Simulation summary

binary-encounter-Bethe (BEB) theory on G0W0 levels//ωB97X-D3(BJ) run on gaseous ZrCl(OH)2, name: chlorodihydroxozirconium (remark: not checked against measurements) finished: electron-impact ionisation rate coefficient for Maxwellian electrons at kT = 2 eV = 6.8e-16 m³/s, electron-impact ionisation rate coefficient for Maxwellian electrons at kT = 3 eV = 4e-15 m³/s, electron-impact ionisation rate coefficient for Maxwellian electrons at kT = 5 eV = 2.1e-14 m³/s, electron-impact ionisation rate coefficient for Maxwellian electrons at kT = 10 eV = 9.5e-14 m³/s
hybrid DFT (HSE06) run on Al-on-Ga substitutional defect near the amorphous Al₂O₃/amorphous InGaZnO₄ heterointerface, 1.1 Å into the amorphous InGaZnO4 from interface 1, at a site bonded to 4 O, Fermi level at the VBM of amorphous InGaZnO4, against fcc Al and α-Ga (remark: one site in one model; a hybrid's energy for a metal is a doubtful reference; not checked against measurements) finished: defect formation energy in charge state +1 = -3.77 eV, defect formation energy in charge state 0 = -2.80 eV
TASK on r2SCAN+rVV10 geometries run on S-doped 2H-MoTe₂ (P63/mmc, 6.25% of Te sites substituted, 1.6×10²¹ cm⁻³), periodically doped bulk layered solid, neutral dopants, cell held at the pristine r2SCAN+rVV10 size and shape, no spin-orbit interaction (remark: the same calculation in HSE06 missed its lab check; other states lie between the host-like edges) finished: calculated dopant-induced band-gap change ΔE_g between host-derived band edges = 0.003 eV
r2SCAN on HSE06 geometries run on InGaZnO₄ (No. 10), Re_Ga, S = 3/2 center in charge state +1, symmetry close to C1, host with ordered rows of Ga and Zn finished: total gallium spin population = 0.05 electrons, total indium spin population = 0.02 electrons, total oxygen spin population = 0.75 electrons, total rhenium spin population = 2.13 electrons, total zinc spin population = 0.04 electrons
rev-vdW-DF2 run on AlH3(N(CH3)3) adsorbed on Al/Sc-terminated Al3Sc(111) precovered with 5.2 I per nm², 1.16 nm² surface supercell (remark: the layer rearranges into a higher form than its reference, and a lower one may exist) finished: closest Al(ads)–Sc(surf) contact = 2.73 Å, nearest-neighbour distance from adsorbate Al to surface Al = 3.08 Å, closest H(ads)–Sc(surf) contact = 2.01 Å, intra-adsorbate Al–N bond length = 2.06 Å, largest C-N bond length inside the adsorbate = 1.49 Å, largest Al-H bond length inside the adsorbate = 1.74 Å
r2SCAN ΔSCF on r2SCAN+rVV10 geometries run on adsorbate-free Ta (110) facet, surface Ta atom (bonded to 10 Ta, and to 2 Cl and W of the adsorbate; 0.1 Å above the adsorbate-free surface's top heavy atom) beside the adsorbed product of the step WCl4* → WCl3* + Cl* (earlier: WCl5 dissociates at its bond to Cl), coverage 0.81 × 10¹⁴ cm⁻² (remark: its lab check passed, but had no case like this; the product may have lower forms) finished: Ta 4f7/2 binding energy (referenced to the Fermi level, calibrated to one measured line) = 22.39 eV, ΔE_B(Ta 4f7/2) relative to the substrate line = 0.82 eV, Ta 4f7/2 initial-state shift vs. the substrate line = 0.93 eV, Ta 4f7/2 XPS shift due to final-state effects, measured from the substrate's own peak = -0.11 eV
DFT-PBEsol run on bare (0001)-oriented Ru, band of the C-H stretch of CH3 bonded to N (the 3rd highest in wavenumber of 5 such; one mode per cell) at the reacting site after the step Hf(NMe2)4 → Hf(NMe2)3* + NMe2*, 1.0 nm² supercell (remark: not checked against measurements; the product may have lower forms) finished: absolute IR intensity A per cell (E-field perpendicular to the surface) = 0.1 km/mol
DD-PBE0 on HSE06 geometries run on zincblende Si₀.₅Ge₀.₅ (No. 216), Re_Si, an ordered alloy, charge 0, spin 1/2, about D2d symmetry, nucleus: Si with 4 Ge at 2.40 Å, 7.85 Å from the atom with the most spin, mean of 4 alike finished: Voronoi atomic spin population ρ = -0.002 electrons